At the rSCAN level, a neutral O self-interstitial in rhombohedral SnMg$_{2}$SiO$_{6}$ [R3, rhombohedral] (40 atoms per supercell, pure elements as reference) (remark: doubtful: it includes the strain energy of another functional's geometry) shows a formation energy E$_{f}$ of 2.33 eV.